Simulation summary

Calculations on Fe on Ga's site next to Li on Ga's site in beta-Ga2O3 in C2/m (charge 0, spin 5/2, on the Ga site with 4 O at a mean 1.84 Å and the Ga site with 6 O at a mean 2.00 Å, about C1 symmetry, nucleus: Fe with 6 O at 1.73 to 2.11 Å, part of the defect and with the most spin) with r2SCAN on HSE06 geometries (remark: transition-metal guests' couplings missed their lab check; the orbital term is left out, and may be large) yield an isotropic ⁵⁷Fe hyperfine coupling constant A_iso of -11.9 MHz and an anisotropic ⁵⁷Fe hyperfine coupling constant b (A∥ = a + 2b) of -3.53 MHz.
With HSE06-D3(BJ)//r2SCAN+rVV10, we obtain for the etch step H(g) → H (on its neighbour C), with the surface's C-C parted (the first reaction of H• near the C-C back bond of (*C)2(*CF)CF) on F-terminated diamond(100)-(2×1) with one F per dimer atom (periodic surface cell, 1.01 nm² in area) (remark: this method missed its lab check on barriers; a higher saddle may lie on the way; another bond may react more easily; semilocal DFT tends to lower or remove radicals' barriers) an activation energy Ea, referenced to the adsorbed state of 1.65 eV, a transition-state energy relative to the separated reactants of 1.63 eV and an Eb,rev of 0.88 eV.
With DD-PBE0 on HSE06 geometries, we obtain for C on O's site next to interstitial Cu in α-quartz SiO2 in P3221 (charge +2, spin 1/2, about C1 symmetry, nucleus: Cu with 2 O at 1.86 to 1.89 Å and 1 C at 2.11 Å, part of the defect, 2.11 Å from the atom with the most spin) (remark: transition-metal guests' couplings missed their lab check; may be spin-contaminated; much of the isotropic part may be the PAW potential's error; the orbital term is left out, and may be large) a ⁶³Cu isotropic hyperfine constant of 512 MHz.
With r2SCAN+rVV10, we obtain for a substrate-free ultrathin film of anatase-type TiO2 (parent space group I41/amd, (101) orientation, 6 cation layers) (2×1 in-plane supercell, bare slab, 2 Dy replacing Ti plus 1 O vacancy in a 39 Å² cell, dopants in the film's middle layers) (remark: not checked against measurements) a layer-resolved mean bond-vector change on doping, cation layer 1 from either surface, face-averaged of 0.05 angstrom, a layer-resolved mean bond-vector change on doping, cation layer 2 from either surface, face-averaged of 0.19 angstrom and a layer-resolved mean bond-vector change on doping, cation layer 3 from either surface, face-averaged of 0.52 angstrom.
With detailed balance with unit sticking on r2SCAN+rVV10//rev-vdW-DF2, we obtain for AlH2Cp adsorbed on Al-terminated Ni2Al3(10-11) (remark: the same calculation in rev-vdW-DF2 missed its lab check on binding energies; an adsorbate's ring lies on the surface, and has nearly left its metal) a log10(kd/s⁻¹) for desorption at 200 °C of -8.3, a log10(kd/s⁻¹) for desorption at 300 °C of -3.4 and a log10(kd/s⁻¹) for desorption at 400 °C of 0.1.
Calculations on the reaction Rh(cod)(Cp)* → Rh(Cp)* + cod* on Rh(211) precovered with 7.9 O per nm² (1.78 nm² cell, cod: 1,5-cyclooctadiene) with harmonic transition-state theory on optB88-vdW//rev-vdW-DF2 (remark: the same calculation in rev-vdW-DF2 missed its lab check on clean surfaces' barriers; the surface itself rearranges; the layer rearranges into a higher form than its reference, and a lower one may exist; an adsorbate's ring lies on the surface, and has nearly left its metal; DFT didn't follow the whole path; may be too fast, as any rise to the separated fragments isn't counted) yield a log₁₀ of the forward rate constant kf (s⁻¹) at 200 °C of 7.7, a log₁₀ of the forward rate constant kf (s⁻¹) at 300 °C of 9.2 and a log₁₀ of the forward rate constant kf (s⁻¹) at 400 °C of 10.2.
With HSE06-D3(BJ)//r2SCAN+rVV10, we obtain for the reaction AlCl3(g) → AlCl2* + Cl* (dissociative adsorption) at the two atoms of one dimer (bare Ge and bare Ge) on otherwise H-terminated Ge(001)-(2×1) (slab model with a 2.56 nm² lateral cell) (remark: r2SCAN+rVV10 missed its lab check on barriers; no saddle was found) an Ea (relative to the adsorbed state) of 0.42 eV.
With r2SCAN molecular dynamics, we obtain for the recoil ejection of Al from the surface of F/Al(100) at a coverage of 12.6 atoms/nm² (kick along the outward normal to the Al atom, which has 6 Al-F and 2 Al-Al bonds to the surface and lies 1.16 Å below the highest atom, 1.27 nm² cell at 0 K) (remark: this method missed its lab check on differences between elements' cohesive energies; it probably has to squeeze past another atom; from the kinematics of one elastic head-on hit from behind, so not a sputtering threshold) a binary-collision lower limit on the He ion energy needed for the threshold recoil of 28.4 eV, a binary-collision lower limit on the Ne ion energy needed for the threshold recoil of 13.0 eV, a binary-collision lower limit on the Ar ion energy needed for the threshold recoil of 13.3 eV, a binary-collision lower limit on the Kr ion energy needed for the threshold recoil of 17.3 eV, a binary-collision lower limit on the Xe ion energy needed for the threshold recoil of 22.6 eV and a threshold electron energy for knock-on ejection of 138 keV.
Calculations on gaseous BOCl2 (name: dichlorooxoboron) with G0W0@ωB97X-D3(BJ)//ωB97X-D3(BJ) (remark: not checked against measurements) yield a binding energy of occupied level 1, counted from the highest, with levels of like energy grouped of 12.4 eV, a binding energy of occupied level 2, counted from the highest, with levels of like energy grouped of 12.7 eV, a binding energy of occupied level 3, counted from the highest, with levels of like energy grouped of 12.8 eV, a binding energy of occupied level 4, counted from the highest, with levels of like energy grouped of 12.9 eV, a binding energy of occupied level 5, counted from the highest, with levels of like energy grouped of 13.1 eV and a binding energy of occupied level 6, counted from the highest, with levels of like energy grouped of 13.2 eV.
Calculations on an O atom (bonded to 1 In and 2 Ga; 2.82 Å from the defect) at an O vacancy holding one H (charge -1; as H on metal; the missing O was bonded to 1 In and 3 Ga; nearest metals In at 1.5 Å, Ga at 1.7 Å, Ga at 2.1 Å, Ga at 2.7 Å and Ga at 3.0 Å) in amorphous InGaO_x (In/Ga = 1/1) with r2SCAN meta-GGA (remark: not checked against measurements; a learned potential made the glass; metals trap two of the electrons, and in HSE06 such forms are almost never as stable as charge +1; includes a lasting rearrangement of the glass; without the cell's charged background, about 0.2 eV higher per unit of positive charge; with the core hole its sign may differ) yield an initial-state O 1s core-level shift (CLS) from the mean O binding energy in the defect-free film of 0.35 eV and an initial-state contribution to the O 1s binding energy shift, referenced to the same atom with no defect present of -0.11 eV.
With r2SCAN+rVV10//rev-vdW-DF2, we obtain for the reaction CH3* → CH2* + H* on Si-terminated tetragonal WSi2(112) precovered with 4.8 CH3 per nm² (slab area 1.24 × 10⁻¹⁴ cm² per cell) (remark: the same calculation in rev-vdW-DF2 missed its lab check on clean surfaces' barriers; the surface itself rearranges) a transition-state energy relative to the adsorbed reactant of 0.44 eV, a reverse activation energy relative to the separately adsorbed products of 0.93 eV and a transition-state destabilisation relative to the clean surface, both energies referenced to the gas (positive = less stable) of 0.38 eV.
Calculations on SiHF3 + BH3 → SiH2F2 + BH2F (gas-phase ligand exchange) with PW6B95-D3(BJ)//ωB97X-D3(BJ) (remark: not checked against measurements) yield an activation enthalpy ΔH‡ at 298 K for the singlet pathway from isolated reactants of 45.1 kJ mol⁻¹.